First-principles data

* clean Si(001)-2×1, with one P atom just under the site, reaction GeH4(g) → GeH3* + H* (dissociative adsorption) at the two atoms of one dimer (bare Si and bare Si), 2.36 nm² cell: transition-state theory on RPBE//r²SCAN+rVV10 (remark: r2SCAN+rVV10 missed its lab check on barriers) log10 of the number of barrier crossings per second per free site from the gas at 1 Torr, 400 °C -0.6, log10 of the number of barrier crossings per second per free site from the gas at 1 Torr, 600 °C 0.2, log10 of the number of barrier crossings per second per free site from the gas at 1 Torr, 800 °C 0.8, log10 of the number of barrier crossings per second per free site from the gas at 1 Torr, 1000 °C 1.2
* Rh2 cluster adsorbed on clean TiN(100), unreacted with the surface: RPBE (remark: the same calculation in r2SCAN+rVV10 missed its lab check) energy of the heaped or upright form less the flat-lying form 1.36 eV
* sinoite (disilicon dinitride oxide), interstitial hydrogen atom complexed with oxygen on the nitrogen site, charge -1, spin 1/2, about C1 symmetry, nucleus: O with 2 Si at 1.66 to 1.76 Å, 1.76 Å from the atom with the most spin: r²SCAN on HSE06 geometries (remark: this charge is never the stable one; in a test radical the isotropic part was over 25% off the all-electron value) isotropic part of the ¹⁷O hyperfine tensor -97.7 MHz, anisotropic ¹⁷O hyperfine coupling constant b (A∥ = a + 2b) -33.5 MHz
* gas-phase reaction La(iPr-amd)3 + H2O → La(OH)(iPr-amd)2 + HiPr-amd, iPr-amd: N,N'-diisopropylacetamidinato: r²SCAN-D4//PBE0-D3(BJ) (remark: not checked against measurements; the saddle lies below the separated products; the reactants first form a complex; the barrier from the reactants' complex may be much higher) single-step enthalpy barrier at 298 K from separated reactants -73.9 kJ/mol
* polar Pca2₁ Hf₀.₅Zr₀.₅O₂ containing Sr on 9.38% of cation sites together with compensating O-site vacancies on 4.69% of O sites, stress-free, one quasi-random Zr15Hf14Sr3O61 cell, single domain, axis 1 the long one and 3 along the polarization as counted from fluorite: DFT-r2SCAN (remark: not checked against measurements) C11 298 GPa, C22 334 GPa, C33 345 GPa, C23 121 GPa, C13 109 GPa, C12 124 GPa
* w-ZnO, stress-free: DFT (LDA) ε11^S (static, ⊥ c) 9.38, static relative permittivity εr along c at constant strain 10.11
* amorphous InGaZnO₄, O atom (bonded to 3 In and 1 Zn; 2.58 Å from the defect) at an O vacancy holding one H (charge +1; as H on metal; the missing O was bonded to 2 In and 2 Zn; nearest metals In at 2.0 Å, Zn at 2.2 Å, Zn at 2.2 Å, In at 2.6 Å and Zn at 3.2 Å): LAK on r²SCAN geometries (remark: such values missed their lab check; a learned potential made the glass; the sign means little, as η is near 1) NQCC C_Q for ¹⁷O 2.40 MHz
* the 180° domain wall on (10-10) in wurtzite Al0.796La0.204N, the zigzag inversion boundary IDB*, one random arrangement of 216 sites: r²SCAN+rVV10 monodomain lattice parameter a 3.280 angstrom, c_single-domain 5.228 angstrom
* step in which adsorbed CH₃CH₂OH and adsorbed F react to give adsorbed CH₃CH₂O and adsorbed HF on Ru(0001): harmonic transition-state theory on r²SCAN+rVV10//rev-vdW-DF2 (remark: the same calculation in rev-vdW-DF2 missed its lab check on barriers; a lower minimum lies just before the saddle) log10 of the forward rate coefficient in s⁻¹ per surface site at 200 °C, for unit coverages of the reactants 11.3, log10 of the forward rate coefficient in s⁻¹ per surface site at 300 °C, for unit coverages of the reactants 11.6, log10 of the forward rate coefficient in s⁻¹ per surface site at 400 °C, for unit coverages of the reactants 11.8
* amorphous Si₃N₄ surface with 4.3 NH₂ nm⁻² and 4.3 NH nm⁻², reaction NH2* + CF3C2H4SH → C3H4F3S* + NH3, 1.16 nm² cell: HSE06-D3(BJ)//r²SCAN+rVV10 (remark: not checked against measurements; its edge-sharing tetrahedra may be unusually reactive; one patch of a glass that a learned potential made; the slab has a lower form) reaction energy before product desorption, relative to the separated reactants -1.00 eV, overall reaction energy, separated reactants to separated products -0.45 eV, desorption energy of the gaseous by-product 0.55 eV
* the aqueous equilibrium [Hf(OH)4(H2O)2] + HNO2 ⇌ [Hf(NO2)(OH)3(H2O)2] + H2O, ligand, in any protonation state: nitrite: DLPNO-CCSD(T)/CBS//B3LYP-D4 plus ωB97M-V/SMD solvation with no outer waters (remark: not checked against measurements, and ωB97M-V/SMD's mean absolute error on binding constants is 8.1 log units) log_10 K (25 °C) 4.1
* a-Al₂O₃, reaction Al-O + HF → Al-F + H-O of one molecule with one Al-O bond, lowest found in a search over such bonds: r²SCAN+rVV10 (remark: this method missed its lab check on reaction energies; a learned potential made the glass; the search is unsure in glasses with a metal; the attacked bond doesn't fully break) product-state energy with the free molecule plus empty glass as the zero of energy (negative = more stable) -1.59 eV
* VSi2 in P6222: RPBE on rescaled r²SCAN geometries (remark: not checked against measurements) bulk ballistic conductance per unit area along [101̄0] at room temperature 0.410 ×10¹⁵ S/m²
* gaseous WH2(HCOO)Cp: PBE0-D3(BJ)//ωB97X-D3(BJ) singlet–triplet energy difference (triplet minus singlet) 19.7 kJ/mol
* isolated F⁰–V⁰ atom pair, lowest electronic state found, classical scattering by the repulsive part of the potential, by centre-of-mass energy: scalar-relativistic MP2 (remark: not checked against measurements; less sure, as one determinant describes the pair poorly) transport cross-section σtr at E = 3000 eV 0.260 Å²
* m-ZrO₂(1̄11) hydroxylated with 4.5 bridging OH nm⁻², bis(ethylcyclopentadienyl)ruthenium adsorbed on a full inhibitor layer of aniline (bound by aniline + OH* → C6H6N* + H2O; 2.3 per nm²), 1.33 nm² cell: transition-state theory on HSE06-D3(BJ)//r²SCAN+rVV10 (remark: not checked against measurements; with estimated vibrations) kB T² d ln k_des/dT for molecular desorption at 250 °C 1.00 eV, log10(k_des/s⁻¹) for molecular desorption at 150 °C 6.3, log10(k_des/s⁻¹) for molecular desorption at 250 °C 8.6, log10(k_des/s⁻¹) for molecular desorption at 350 °C 10.1
* wurtzite Al₀.₆₇Sc₀.₃₃N containing 16.7 at.% lanthanum relative to total cations, stress-free, one quasi-random Al24Sc16La8N48 cell: DFT-r2SCAN ε11^S (static, ⊥ c) 13.49, static relative permittivity εr along c at constant strain 16.84
* additional N atom in a-MoN, in one cell, at the most stable site, with nearby atoms Mo 1.92, Mo 1.93, Mo 2.26 Å away, without zero-point energy: DFT-r2SCAN (remark: not checked against measurements; a most stable site has a host atom moved to another place, and a lower one may have been missed; a learned potential made the glass) solution energy E_sol at the lowest-energy site (per atom, referenced to N₂ gas) -0.70 eV
* dissociation of adsorbed CH₃O into adsorbed HCHO and H on the Al/Rh-terminated RhAl(110) surface: harmonic transition-state theory on optB88-vdW//rev-vdW-DF2 (remark: the same calculation in rev-vdW-DF2 missed its lab check on barriers) log10 of the forward rate constant in s⁻¹ at 200 °C 2.0, log10 of the forward rate constant in s⁻¹ at 300 °C 3.8, log10 of the forward rate constant in s⁻¹ at 400 °C 5.1, 300 °C reverse rate constant per site at unit coverages, log10(k/s⁻¹) 7.3
* W6 cluster on Al(111), unreacted with the surface: DFT-PBEsol (remark: the same calculation in r2SCAN+rVV10 missed its lab check; rests on an intact structure that is metastable against reacting with the surface) energy of the heaped or upright form less the flat-lying form -0.27 eV
* the gas-phase dissociative electron attachment e⁻ + SiCl(NH2)2 → SiCl(NH2) + NH2⁻: PBE0-D3(BJ)//ωB97X-D3(BJ) (remark: not checked against measurements) thermochemical reaction threshold ΔE(0 K) 2.05 eV
* bimolecular gas-phase insertion step SiF₂ + TaF₅ → Ta(SiF₃)F₄: ωB97M-V//ωB97X-D3(BJ) (remark: this method missed its lab check on transition metals' reaction enthalpies) H(products) − H(reactants) at 298 K -83.3 kJ/mol, Gibbs free energy change for the reaction at 100 °C and 1 bar -26.4 kJ/mol, Gibbs free energy change for the reaction at 200 °C and 1 bar -10.5 kJ/mol, Gibbs free energy change for the reaction at 300 °C and 1 bar 5.4 kJ/mol, Gibbs free energy change for the reaction at 400 °C and 1 bar 21.2 kJ/mol
* Ge(111) surface with H termination, reaction GeH3(g) + H* → GeH4(g) (abstraction by a radical) at a surface Ge atom, 1.25 nm² cell: r²SCAN+rVV10 ZPE(TS) − ZPE(adsorbed state) -0.04 eV, zero-point correction to ETS, with the separated reactants as the zero of energy -0.01 eV, ZPE correction to the adsorption energy of the unreacted adsorbed state 0.03 eV, zero-point vibrational energy (ZPVE) correction to the reaction energy between separated reactants and separated products 0.06 eV
* bare RuAl(110), surface Ru atom (bonded to H, 6 Al and 4 Ru; level with the adsorbate-free surface's top heavy atom) beside intact adsorbed AlEt3, coverage 1.00 per nm²: RPBE ΔSCF on r²SCAN+rVV10 geometries (remark: its lab check passed, but had no case like this; its calibration, in a metal, may not carry over) BE(Ru 3d5/2) relative to the Fermi edge with single-line experimental calibration 278.67 eV
* HCHO on (131)-oriented C54 TiSi₂ with a mixed Si/Ti terminating layer (crystal axes chosen so that a < b < c): rev-vdW-DF2 d_min(C–Si), adsorbate C to surface Si 1.96 angstrom, d_min(O–Ti), adsorbate O to surface Ti 1.84 angstrom, C–H bond distance in the adsorbate 1.10 angstrom, C–O bond distance in the adsorbate 1.41 angstrom
* amorphous Ga-Zn-O with Ga:Zn = 1:1, Zn atom (bonded to 4 O; 2.78 Å from the defect) at an O vacancy (charge +2; the missing O was bonded to 1 Ga and 3 Zn; nearest metals Ga at 2.5 Å, Zn at 2.6 Å, Zn at 2.7 Å, Zn at 2.8 Å and Ga at 3.6 Å): DFT-r2SCAN (remark: not checked against measurements; a learned potential made the glass; includes a lasting rearrangement of the glass; without the cell's charged background, about 0.2 eV higher per unit of positive charge; with the core hole its sign may differ) Zn 1s binding energy shift in the initial-state approximation, relative to the Zn mean in the pristine film 0.66 eV, ΔEB(Zn 1s, initial state) with respect to the same site in the defect-free cell 0.57 eV
* Co(CH₃S)(H₂O)₅⁺ (aq), octahedral, quartet, ligand bound by 1 thiol S; ligand, in any protonation state: methanethiolate: ωB97M-V/SMD//B3LYP-D4 with no outer waters energy of the highest occupied molecular orbital -8.013 eV, lowest virtual orbital energy εL (possibly a diffuse state) 0.493 eV, solvation energy ΔE_solv in implicit solvent -319.2 kJ/mol, μ (center-of-mass origin) 9.37 D
* non-crystalline SiO₂ with 4.1 surface OH groups per square nanometer, reaction O-H* + Hf(OiPr)4 → O-Hf(OiPr)3* + iPrOH (Hf(OiPr)4 = tetraisopropoxohafnium) at a full inhibitor layer of acetic acid (bound by AcOH + OH* → C2H3O2* + H2O; 3.4 per nm²), 1.45 nm² cell: r²SCAN+rVV10 (remark: not checked against measurements; one patch of a glass that a learned potential made; the slab has a lower form) reaction energy before product desorption, relative to the separated reactants -1.17 eV
* amorphous In-Ga-Zn oxide (In:Ga:Zn = 3:2:1), Ga atom (neighbours O at 1.88, 1.89, 1.92 and 2.00 Å; H at 1.70 Å; nearest metal Zn at 3.02 Å; 1.7 Å from the defect) at an O vacancy holding one H (charge -1; as H on metal; the missing O was bonded to 2 In and 2 Ga; nearest metals In at 2.0 Å, In at 2.3 Å, Ga at 2.3 Å, Ga at 2.3 Å and In at 2.9 Å): DFT-r2SCAN (remark: such values missed their lab check; a learned potential made the glass; it may ionize in a larger cell; metals trap two of the electrons, and in HSE06 such forms are almost never as stable as charge +1) ⁷¹Ga NMR quadrupolar coupling parameter C_Q 17.9 MHz, η (EFG) 0.34
* SnF₄(001) surface, ligand transfer F* + TiCl4 → Cl* + TiFCl3, which hands Cl to a top Sn atom (originally bonded to 6 F), 1.65 nm² cell: transition-state theory on rev-vdW-DF2//r²SCAN+rVV10 (remark: r2SCAN+rVV10 missed its lab check on barriers) common logarithm of the reaction frequency per free site in s⁻¹ at 150 °C, gas supplied at 1 Torr -0.9, common logarithm of the reaction frequency per free site in s⁻¹ at 250 °C, gas supplied at 1 Torr -0.6, common logarithm of the reaction frequency per free site in s⁻¹ at 350 °C, gas supplied at 1 Torr -0.4, log10 k_ads→TS (s⁻¹) at 150 °C, adsorbed state as reactant 8.5, log10 k_ads→TS (s⁻¹) at 250 °C, adsorbed state as reactant 9.1, log10 k_ads→TS (s⁻¹) at 350 °C, adsorbed state as reactant 9.5
* bare W(110) vs. amorphous Si₃N₄ (4.3 nm⁻² NH₂, 4.3 nm⁻² NH), initial uptake of bis(cyclopentadienyl)dihydridomolybdenum after the inhibitor aniline (100 Pa; a full layer wherever it stays), precursor at 10 Pa: transition-state theory on r²SCAN+rVV10 (no better than guessing on published processes) (remark: this method missed its lab check on sticking probabilities; first steps on ideal surfaces, not a film's selectivity; one patch of a glass that a learned potential made; the slab has a lower form; this approach missed its lab check on selectivity; uptake on W(110) may be too high) log10 of the W(110)/Si₃N₄ uptake rate ratio at 150 °C 21.8, log10 of the W(110)/Si₃N₄ uptake rate ratio at 250 °C 18.7
* Ni vacancy on Si-terminated fluorite NiSi2(111), ideal cut, lowest-energy termination: DFT-r2SCAN (remark: this method missed its lab check on pure metals' adatoms; which defect holds an off-stoichiometry is unsure; a lower path may exist; a lower form of the defect may exist; this ideal face wouldn't be stable in equilibrium) Ea of diffusion, formation energy included, stoichiometric crystal at 300 °C 2.54 eV